When the (100) surface of Ga4AlN3P2 (C2) (7.7 Å film) is calculated with GGA-PBEsol (remark: doubtful: the cells may differ in a second way, such as a distortion that only some of them made, so their differences needn't come from the stated change), the electron affinity is 4.8 eV.
We ran r2SCAN+D3(BJ) on Mo3NbSe7Te (#1) and found that its density of electronic states g(E) within roughly 0.4 eV on either side of the Fermi level is 0.354 states/eV per atom.
We ran r2SCAN+D3(BJ)-ATM on a neutral Zr monovacancy (V_{Zr}) in ZrY2N3 (#139) (30-atom host supercell) and found that its density of electronic states g(E) within roughly 0.4 eV on either side of the Fermi level is 0.109 states/eV per atom.
When a neutral O monovacancy (V_{O}) (site 7 of 8) in Ti2HfGeO8 (#6) (pure-element reservoirs, 24-atom supercell) is calculated with GGA-PBEsol, the ΔE_f is 6.1 eV.
We ran WC on AuRu4Sc5 (#123) and found that its density of electronic states g(E) within roughly 0.2 eV on either side of the Fermi level is 0.593 states/eV per atom.
When Cr2YbSi2 (#139) is calculated with MS1 (remark: 4f moments left out), the density of electronic states g(E) within roughly 0.4 eV on either side of the Fermi level is 0.482 states/eV per atom, the spin polarization near the Fermi level is 11.99 % and the maximum local spin moment is 0.143 μ_B.
When a neutral Li monovacancy (V_{Li}) in elpasolite-type FeLiK2F6 (40-atom host supercell) is calculated with r²SCAN, the calculated largest eigenvalue gap in the neighborhood of the Fermi level is 1.804 eV and the calculated energy gap between occupied and unoccupied states is 0.000 eV.
We ran GGA-PBEsol on a (001) slab of ScGe3 (#63) (7.6 Å thick film) and found that its surface energy is 1.1 J/m2.
When a Be-for-Al substitution (Be_{Al}) (next to 5 As and 1 P) in Al6GaP3As4 (#12) (1 in every 18 substituted) is calculated with HISS, the density of electronic states g(E) within roughly 0.4 eV on either side of the Fermi level is 0.286 states/eV per atom.
When a (010) slab of Bi3PtBa (#31) (13.1 Å thick film) is calculated with SevenNet-l3i5 (machine-learned potential), the surface energy is 0.2 J/m2.
We ran HSE on a N-for-O substitution (N_{O}) (3-fold site) in Ni4MgO8 (#166) (1 in every 16 substituted) (remark: not the ground state) and found that its calculated energy gap between occupied and unoccupied states is 0.928 eV, its total spin moment m_s of the cell is 5 μ_B and its maximum local spin moment is 1.719 μ_B.
When a neutral Te vacancy (site 1 of 3) in Hf5Se7Te3 (P3m1) (45-atom cell) is calculated with r2SCAN+D3(BJ), the average outward relaxation of the first-neighbor shell around the defect is 0.270 Å and the maximum change in position of a host atom is 0.293 Å.